DFT results

L12 AlCo3 (-1.5% biaxial strain in the (001) plane) was studied in SCAN, where its net spin moment equals 1.1 μB per atom. Within PET-OMat-S (machine-learned potential), cubic Mg3Cu3Sb4 [No. 215] is found to have a lowest zone-centre optic mode frequency (negative when imaginary) of 10.65 cm-1. rhombohedral Pd6BiAs [No. 166] (-0.75% uniaxial strain along [0001]) was studied in DFT-r2SCAN, where its average volume per atom equals 16 A^3/atom. monoclinic CuBiTe [No. 15] was studied in r2SCAN+SOC (remark: doubtful: it includes the strain energy of another functional's geometry), where its heat of formation equals 0.0 eV atom⁻¹. Within rVV10, rhombohedral MgLa2MnO6 [No. 148] is found to have an average volume per atom of 12 A^3/atom. Within DFT-PBEsol, tetragonal NaBeBi [No. 129] is found to have a theoretical direct band gap of 0.433 eV. Within DFT-r2SCAN, monoclinic Ca3Lu3As2PS3 [No. 8] is found to have an average volume per atom of 23 A^3/atom. Within DD-r2SCANH, C12H14Cl2N2O8 [P-1] is found to have a theoretical direct band gap of 6.816 eV.